At the r2SCAN meta-GGA level, FeB-type ZrGe shows an enthalpy of formation of -0.88 eV per atom.
At the r2SCAN meta-GGA level, TiIrO4 (space group Cmmm, no. 65) shows an enthalpy of formation of -2.07 eV per atom.
At the r2SCAN meta-GGA level, Pb5V3O12 (space group P63/m, no. 176) shows an enthalpy of formation of -2.00 eV per atom.
At the r2SCAN meta-GGA level, PdAg7 (space group Fm-3m, no. 225) shows an enthalpy of formation of -0.04 eV per atom.